Calculated properties

formula, space group, theory, remark, result
LiErS2, R-3m, rev-vdW-DF2, 4f levels left out, calculated min. direct gap 2.65 eV
Re3GeAs6, "R-3m, #166", DFT (r2SCAN), -, density 10.67 g/cc; formation energy with respect to competing phases -37 meV per atom; cohesion energy 4.51 eV per atom